Within PBE+U, SrFeAlO4 (C2, #5) is found to have an a-axis length of 9.226 Å, a unit-cell parameter b of 5.204 Å, a lattice parameter c of 8.706 Å and a ∠(a, c) of the conventional cell of 94.30 degrees. Zr5CN4 (C2/m, #12) was studied in DFT-PBEsol, where its a-axis length equals 10.74 Å, its unit-cell parameter b equals 3.238 Å, its lattice parameter c equals 7.934 Å, its density ρ equals 7.250 g/cm3, its average nearest-neighbour interatomic distance equals 2.272 Å and its ∠(a, c) of the conventional cell equals 119.5 degrees. W4Mo2Ir3Ag3 (Pm, #6) was studied in DFT-r2SCAN, where its a-axis length equals 4.943 Å, its unit-cell parameter b equals 4.509 Å, its lattice parameter c equals 8.318 Å, its density ρ equals 16.37 g/cm3, its average nearest-neighbour interatomic distance equals 2.720 Å and its ∠(a, c) of the conventional cell equals 90.03 degrees. Within DFT-PBEsol, Zn6WTeN8 (Pm) (-2.4% uniaxial strain along [001]) is found to have an a-axis length of 5.368 Å, a unit-cell parameter b of 6.590 Å, a lattice parameter c of 5.514 Å, a density ρ of 6.945 g/cm3, an average nearest-neighbour interatomic distance of 1.951 Å and a shortest N nearest-neighbour distance of 1.870 Å. FeTi2P2Cl2 (Cm, #8) was studied in DFT-PBEsol (remark: doubtful), where its a-axis length equals 12.73 Å, its unit-cell parameter b equals 3.270 Å, its lattice parameter c equals 5.772 Å, its density ρ equals 3.967 g/cm3, its average nearest-neighbour interatomic distance equals 2.273 Å and its ∠(a, c) of the conventional cell equals 97.75 degrees. Within DFT-PBE, HfRu2IrO8 (C2/m, #12) (under uniaxial strain of +1.2% in the [100] direction) is found to have an a-axis length of 9.386 Å, a unit-cell parameter b of 6.270 Å, a lattice parameter c of 4.623 Å, a density ρ of 8.556 g/cm3, an average nearest-neighbour interatomic distance of 1.990 Å and a shortest Ir nearest-neighbour distance of 2.012 Å. In2TaVO8 (Amm2, #38) was studied in DFT-PBEsol, where its a-axis length equals 6.660 Å, its unit-cell parameter b equals 5.902 Å, its lattice parameter c equals 8.662 Å, its density ρ equals 5.750 g/cm3, its average nearest-neighbour interatomic distance equals 1.832 Å and its shortest Ta nearest-neighbour distance equals 1.810 Å. CoPd (P-6m2, #187) was studied in DFT-PBEsol, where its a-axis length equals 2.652 Å, its lattice parameter c equals 4.186 Å, its density ρ equals 10.77 g/cm3, its average nearest-neighbour interatomic distance equals 2.593 Å, its shortest Pd nearest-neighbour distance equals 2.593 Å and its longest Pd bond length in the first coordination shell equals 2.652 Å. Within PBE+U, Eu2Au12As6P (P-3, #147) is found to have an a-axis length of 10.09 Å and a lattice parameter c of 4.971 Å. Within DFT-PBEsol, RuNiGaAl (P4mm) (-3% biaxial strain in the (001) plane) is found to have an a-axis length of 2.897 Å, a lattice parameter c of 5.824 Å, a density ρ of 8.713 g/cm3, an average nearest-neighbour interatomic distance of 2.499 Å, a shortest Ni nearest-neighbour distance of 2.485 Å and a longest Ni bond length in the first coordination shell of 2.912 Å. ordered Cd0.5Zn0.5Fe2O4 (Pmmn, #59) was studied in PBE+U, where its a-axis length equals 6.020 Å, its unit-cell parameter b equals 10.67 Å and its lattice parameter c equals 5.195 Å. ordered Hg0.5Zn0.5Se0.5Te0.5 (P2, #3) (biaxially strained by -1.5% in the (001) plane) was studied in DFT-PBEsol, where its a-axis length equals 7.215 Å, its unit-cell parameter b equals 4.218 Å, its lattice parameter c equals 9.754 Å, its density ρ equals 7.930 g/cm3, its average nearest-neighbour interatomic distance equals 2.545 Å and its shortest Zn nearest-neighbour distance equals 2.406 Å. In experiments on Gd2O3 (Ia-3), the density is 7630 kg/m³. hexagonal Gd2O3 (P-3m1) was studied in DFT-PBE, where its a-axis length equals 3.744 Å, its lattice parameter c equals 5.961 Å, its density ρ equals 8.320 g/cm3 and its average nearest-neighbour interatomic distance equals 2.326 Å. TaWC2 (Pmm2, #25) was studied in DFT-r2SCAN, where its a-axis length equals 2.857 Å, its unit-cell parameter b equals 2.979 Å, its lattice parameter c equals 5.160 Å, its density ρ equals 14.70 g/cm3, its average nearest-neighbour interatomic distance equals 2.216 Å and its shortest C nearest-neighbour distance equals 2.195 Å. A two-dimensional crystal of Mg2SnSe6O was studied in DFT-PBE, where its a-axis length equals 6.919 Å, its average nearest-neighbour interatomic distance equals 2.402 Å and its height difference Δz between the highest and lowest atoms equals 3.752 Å. Within DFT-PBEsol, ordered Sn0.25Ge0.5Si0.25O2 (Cmm2, #35) is found to have an a-axis length of 6.243 Å, a unit-cell parameter b of 6.354 Å, a lattice parameter c of 5.851 Å, a density ρ of 6.011 g/cm3 and an average nearest-neighbour interatomic distance of 1.851 Å.